First-principles data

the 180° domain wall on (10-10) in wurtzite Ga0.833In0.167N, the zigzag inversion boundary IDB*, one random arrangement of 216 sites by r2SCAN+rVV10 (remark: not checked against measurements) → wall energy 311 mJ/m², mean barrier for the wall to move one step, held flat 555 mJ/m²
O interstitial in amorphous In-Ga-Zn-O (In:Ga:Zn = 4:1:1), charge -2, as an oxide ion, with O bonded to In at 2.06 Å, In at 2.16 Å, In at 2.16 Å, In at 2.38 Å by DFT (r2SCAN) (remark: a learned potential made the glass) → highest harmonic wavenumber of the defect's atoms, with the host held 600 cm-1, Bader charge of that O -1.30 e
previously adsorbate-free (100) face of MgO loaded with 8.5 HCl per square nanometer, removal of one surface atom as MgCl2(g), in-plane supercell area: 1.41 nm2 by HSE06//r2SCAN+rVV10 (remark: not checked against measurements; a rebuilt layer, which a real surface needn't reach; an upper bound) → removal energy (at the easiest site found, with any ligands taken from the surface) 3.23 eV
H2O2 adsorbed on bare TiN(100), coverage 0.86 per nm², reacted: split into 2 × OH (on Ti), 1 O-O bond opened by r2SCAN+rVV10 (remark: this method missed its lab check; other products may be lower) → reactive adsorption energy from the gas (negative if exothermic) -6.07 eV
Mo–Xe pair (neutral atoms, isolated), ΔE = E_pair − ΣE_atom, lowest electronic state identified by scalar-relativistic CCSD(T) (remark: not checked against measurements; less sure, as one determinant describes the pair poorly) → interaction energy (2.2 Å apart) 3.288 eV
bare Ru(0001), bis(dimethylamino)dimethylsilane adsorbed, 1.01 nm² cell by transition-state theory on rev-vdW-DF2//r2SCAN+rVV10 (remark: this method missed its lab check on desorption) → Arrhenius activation energy of molecular desorption (250 °C) 1.58 eV, log10 of the rate constant of molecular desorption in s⁻¹ (150 °C) 1.7, log10 of the rate constant of molecular desorption in s⁻¹ (250 °C) 5.3, log10 of the rate constant of molecular desorption in s⁻¹ (350 °C) 7.8, log10 of the rate constant of molecular desorption in s⁻¹ (450 °C) 9.5
(0001)-oriented wurtzite Al₀.₆₇Sc₀.₃₃N between shorted (111)-oriented aluminum electrodes, 6 cation planes thick, ordered alloy with zigzag chains of the rarer cation, fcc Al strained to fit the film, abrupt single-domain model, at the interface that the polarization points away from by r2SCAN+rVV10 (remark: not checked against measurements; an electrode reconstructed) → distance from the film's outermost cations to the electrode's first plane 2.59 Å, buckling of the electrode's first plane 0.88 Å, Bader charge of the nearer half of the electrode 5.70 e/nm², mean Bader charge of the film's outermost N -2.29 e, greatest height of the film's N beyond its outermost cations 0.57 Å
polar orthorhombic (Pca21) ZrO₂ with Y on 6.25% of the cation sites and compensating vacancies on 1.56% of the O sites, (111) thin film, in-plane biaxial strain +2%, one Zr₃₀Y₂O₆₃ quasirandom supercell, homogeneous ferroelectric switching along the polar/spacer layer-exchange path by r2SCAN+rVV10 (remark: this method missed its lab check; real films switch at far lower fields) → intrinsic coercive field from the path's steepest slope (forward) 4.9 MV/cm, intrinsic coercive field from the path's steepest slope (backward) 2.8 MV/cm
Ni2HfGa (Fm-3m), r2SCAN structure by r2SCAN + Boltzmann transport with a constant mean free path (remark: not checked against measurements) → transverse orbital magnetoresistance Δρ/ρ (averaged over three axes, with field times mean free path at 100 T nm) 1.4 %, transverse orbital magnetoresistance Δρ/ρ (averaged over three axes, with field times mean free path at 1000 T nm) 40 %, longitudinal orbital magnetoresistance Δρ/ρ (averaged over three axes, with field times mean free path at 100 T nm) 0.91 %, longitudinal orbital magnetoresistance Δρ/ρ (averaged over three axes, with field times mean free path at 1000 T nm) 15 %
COOH(ads) → CO₂(ads) + H(ads) on the Mo(110) surface by rev-vdW-DF2 (remark: this method missed its lab check) → activation barrier from the adsorbed reactant 0.70 eV
oxygen vacancy in Pt(111)/a-Al₂O₃/Pt(111) stack, distance to the outermost electrode plane 2.3 Å, interface 1, neighbours: 2 Al, 1 Pt, sheet density 9.9×10¹³ cm⁻² by hybrid DFT (HSE06) (remark: one site in one model; only metastable here; run without spin; not checked against measurements) → formation energy at the electrode's Fermi level (against O2 molecules) 3.29 eV, scavenging energy to move this site's O into the electrode (negative if favourable) (between the electrode's inner atoms) 4.14 eV, energy to move this site's O to the nearer interface (negative if favourable) 2.48 eV
monoclinic zirconium dioxide (P2₁/c), Fᵢ-Cl_O complex, charge +2, on the O site with 3 Zr at 2.05 to 2.16 Å, atom: Cl with 2 O at 1.78 to 2.05 Å and 5 Zr at 2.47 to 3.23 Å, part of the defect by PBEsol ΔSCF on r2SCAN geometries (remark: such values missed their lab check, which had only other elements) → core-level Cl 2p binding-energy shift (relative to Cl on O's site at charge +1) 1.73 eV
gas-phase dissociative ionization e⁻ + NbMe3 → NbMe2 + CH3⁺ + 2 e⁻ by ωB97M-V//ωB97X-D3(BJ) (remark: not checked against measurements) → thermochemical threshold energy at 0 K 12.53 eV
zinc-blende boron phosphide, Sn_B, 1×10²⁰ cm⁻³ of defects in the +1 charge state, neglecting phonon-carrier scattering by r2SCAN + T-matrix and Boltzmann transport (remark: this method missed its lab check on dopants that give free carriers) → lattice thermal conductivity at 300 K (free paths limited by boundaries to 20 nm) 26.3 W/(m K), lattice thermal conductivity at 300 K (free paths limited by boundaries to 100 nm) 56.3 W/(m K), lattice thermal conductivity at 300 K (free paths limited by boundaries to 1000 nm) 87.4 W/(m K)
C₃H₆NO₃⁻ binding to [In(H₂O)₆]³⁺ in water to give [In(C₃H₆NO₃)(H₂O)₄]²⁺ with release of 2 H₂O, ligand, in any protonation state: L-serinate by LC-ωPBE-D3(BJ)/SMD//B3LYP-D4 with no outer waters (remark: the same calculation in ωB97M-V/SMD missed its lab check; the method's mean absolute error on like measurements is 8.8 log units) → log10 of the binding constant at 25 °C 20.2
monoclinic gallium(III) oxide, Sn_Ga, q = +1 defects on Ga(oct) sites at 1E20/cm³, excl. free-carrier scattering, directional avg. by r2SCAN + T-matrix and Boltzmann transport (remark: this method missed its lab check on dopants that give free carriers; the defect's scattering is probably a little low) → lattice thermal conductivity at 200 K 28.7 W/(m K), lattice thermal conductivity at 400 K 12.8 W/(m K), lattice thermal conductivity at 600 K 8.34 W/(m K)
InGaZnO₄ in a low-density amorphous state at 5.53 g/cm³, O atom (bonded to 1 In and 2 Ga; 2.83 Å from the defect) at an O vacancy (charge +2; the missing O was bonded to 2 In and 1 Ga; nearest metals In at 2.1 Å, In at 2.5 Å, Ga at 2.6 Å, Ga at 3.2 Å and Zn at 3.6 Å) by DFT (r2SCAN) (remark: not checked against measurements; a learned potential made the glass; includes a lasting rearrangement of the glass; without the cell's charged background, about 0.2 eV higher per unit of positive charge; with the core hole its sign may differ) → initial-state O 1s binding-energy shift (relative to its element's mean in the defect-free film) -0.21 eV, initial-state O 1s binding-energy shift (relative to the same atom without the defect) 0.11 eV
a-Si₃N₄ surface bearing 4.3 NH₂ groups and 4.3 NH groups per nm², chlorotrimethylsilane adsorbed, 1.16 nm² periodic slab model by transition-state theory on optB88-vdW//r2SCAN+rVV10 (remark: not checked against measurements; one patch of a glass that a learned potential made; the slab has a lower form) → Arrhenius activation energy of molecular desorption (250 °C) 0.56 eV, log10 of the rate constant of molecular desorption in s⁻¹ (150 °C) 9.4, log10 of the rate constant of molecular desorption in s⁻¹ (250 °C) 10.7, log10 of the rate constant of molecular desorption in s⁻¹ (350 °C) 11.6, log10 of the rate constant of molecular desorption in s⁻¹ (450 °C) 12.2
amorphous multicomponent oxide with In, Ga and Zn cations in a mole ratio of 1:3:2, Ga atom (bonded to 5 O; 2.85 Å from the defect) at an O vacancy holding one H (charge -1; as H on metal; the missing O was bonded to 3 Ga and 1 Zn; nearest metals Ga at 2.0 Å, Ga at 2.2 Å, Ga at 2.4 Å, Zn at 2.4 Å and Ga at 3.0 Å) by DFT (r2SCAN) (remark: not checked against measurements; a learned potential made the glass; it may ionize in a larger cell; metals trap two of the electrons, and in HSE06 such forms are almost never as stable as charge +1; includes a lasting rearrangement of the glass; without the cell's charged background, about 0.2 eV higher per unit of positive charge; with the core hole its sign may differ) → initial-state Ga 1s binding-energy shift (relative to its element's mean in the defect-free film) -0.12 eV, initial-state Ga 1s binding-energy shift (relative to the same atom without the defect) -0.22 eV
the gas-phase ion-pair formation e⁻ + SiH2(NMe2)2 → SiH2(NMe2)⁺ + NMe2⁻ + e⁻ by ωB97M-V//ωB97X-D3(BJ) (remark: not checked against measurements) → thermochemical threshold energy at 0 K 9.72 eV
amorphous Al₂O₃ film surface with an areal OH density of 7.2/nm², reaction MoCl5 → MoCl4* + Cl* at a full inhibitor layer of CF3C2H4SH (bound by CF3C2H4SH + OH* → C3H4SF3* + H2O; 2.7 per nm²), less one molecule per cell,, 1.11 nm² periodic slab model by optB88-vdW//r2SCAN+rVV10 (remark: not checked against measurements; from a constrained structure, not a true saddle; one patch of a glass that a learned potential made; the slab has a lower form) → transition-state energy (relative to the separated reactants) -0.60 eV, activation barrier (from the adsorbed state) 1.44 eV, shift of the transition-state energy by the inhibitor (inhibited less uninhibited surface, each at its best site) 0.98 eV
HCl-adsorbed anatase TiO₂(101) (7.8 HCl/nm², initially bare), removal of one surface atom as H2O(g), in-plane supercell area: 1.16 nm2 by HSE06//r2SCAN+rVV10 (remark: not checked against measurements; an upper bound) → removal energy (at the easiest site found, with any ligands taken from the surface) 0.50 eV
bare (110)-oriented tungsten surface, ordered monolayer of the thiol C4H10S (R-SH → RS* + ½ H2, R = butyl), 2-molecule cell, 4.04 molecules/nm² by optB88-vdW on rev-vdW-DF2 geometries (remark: not checked against measurements) → reaction energy per molecule (from the uncoated surface and the gas, negative if favourable) -2.68 eV
reaction Cu(dmap)2* → Cu(CH3N(CH3)CH2C(CH3)O)(dmap)* + H* on Al-terminated θ-CuAl2(001) precovered with 3.8 CH3 per nm², 1.83 nm² cell, dmap: 1-dimethylamino-2-propoxide by harmonic transition-state theory on RPBE//rev-vdW-DF2 (remark: the surface itself rearranges; the layer rearranges into a higher form than its reference, and a lower one may exist; the barrier may be too high, as the path starts above the reactants' lowest state; the search may have missed a lower arrangement of the layer; may be too fast, as any rise to the separated fragments isn't counted) → log10 of the forward rate constant in s⁻¹ (200 °C) -1.3, log10 of the forward rate constant in s⁻¹ (300 °C) 1.4, log10 of the forward rate constant in s⁻¹ (400 °C) 3.3
adsorbed N on the H-saturated Si(111) surface, one H per surface Si atom, areal density of adsorbates: 0.87 nm⁻² by HSE06-D3//r2SCAN+rVV10 (remark: not checked against measurements; at best metastable, as a reacted form is lower in r2SCAN+rVV10; a bond of the surface opens) → adsorption energy (negative if bound) -3.95 eV, adsorption energy (against half a free N2 molecule) 0.96 eV
cubic STO, Taᵢ by r2SCAN with HSE06 band edges + a polaron self-interaction correction (remark: a lower state may be missing; an unsure finite-size correction; such peaks were too low in GaN) → emission peak if radiative (hole capture at charge +4) 2.31 eV
EtCpH adsorbed on Si-terminated NiSi2(111), EtCpH: 1-ethylcyclopentadiene by optB88-vdW//rev-vdW-DF2 (remark: the same calculation in rev-vdW-DF2 missed its lab check) → adsorption energy (negative if bound) -1.51 eV, formation energy (against CH4(g) and H2(g)) 5.57 eV
O vacancy with added F near the interface of amorphous Al2O3 on β-Ga2O3(-201), 1.1 Å into the β-Ga2O3 from interface 1 by hybrid DFT (HSE06) (remark: one site in one model; not checked against measurements) → binding energy (positive if bound) relative to interstitial F 4.5 Å into the β-Ga2O3 (Fermi level at the VBM of β-Ga2O3) 1.29 eV, binding energy (positive if bound) relative to interstitial F 4.5 Å into the β-Ga2O3 (Fermi level at mid-gap of β-Ga2O3) 4.99 eV, binding energy (positive if bound) relative to interstitial F 4.5 Å into the β-Ga2O3 (Fermi level at the CBM of β-Ga2O3) 1.36 eV
ZnMe2 adsorbed on bare CoSi2(111), ending in a Si-Co-Si trilayer, coverage 0.91 per nm², reacted: split into ZnCH3 (on Co) and CH3 (on Si), 1 Zn-C bond opened by r2SCAN+rVV10 (remark: not checked against measurements; other products may be lower) → reactive adsorption energy from the gas (negative if exothermic) -2.43 eV
a 3-layer stack of MoSi2N4 in AbBcBbA BcCaCcB CbBaBbC stacking, sites lettered from the bottom, anions in capitals by r2SCAN+rVV10 (remark: not checked against measurements) → interlayer binding energy (per interface) 28.05 meV/Å², electrostatic potential step (vacuum above minus below) 130.6 mV, out-of-plane 2D polarization (positive upward) 1.156 pC/m
vacancy of B beside a vacancy of N in free-standing monolayer h-BN by rev-vdW-DF2 (remark: the conduction band edge is a weakly bound state; an unsure charge correction; such values missed their lab check) → transition level below conduction band (-1/-2) -1.13 eV
(2×1)-reconstructed Si₀.₅Ge₀.₅(100) with each dimer atom capped by a single H, Mo atom (in ClMoO2; bonded to 2 O and Cl, and to Si of the surface) of the adsorbed product of the step Si-H* + MoO2Cl2 → Si-MoO2Cl* + HCl, adsorbed at an areal density of 0.82/nm² by HSE06 ΔSCF on r2SCAN+rVV10 geometries (remark: not checked against measurements; one random arrangement of the alloy; the product may have lower forms; less sure, as electrons probably drifted into a level that the hole pulls down; less sure for a transition metal in a compound) → core-level Mo 3d5/2 binding-energy shift (relative to Mo bonded to 2 O and 2 Cl in gaseous MoO2Cl2) -4.45 eV